1. zinc telluride, Mn_i migration, q = +1, unpaired electrons: 4: RPA+ on HSE06's orbitals (remark: this method missed its lab check) activation energy for 3D migration 0.48 eV
2. orthorhombic disilicon dinitride oxide, Cl_i migration, q = -1: RPA+ on r2SCAN's orbitals (remark: this method missed its lab check) activation energy for migration along [0 0 1] 0.62 eV